Simulation summary

crystal; space group; case; method; result
HfO2 (hafnium(IV) oxide); #60; uniaxial strain ∥ [001]: +1.5%; r2SCAN; "energy relative to the unstrained cell 1.903 meV/atom; uniaxial stress, positive in tension 3.543 GPa"
Ti2CuAl2; #107; +2% (001) biaxial strain; PET-MAD-S 1.6 (machine-learned potential); "energy relative to the unstrained cell 5.582 meV/atom; mean in-plane stress, positive in tension 2.916 GPa"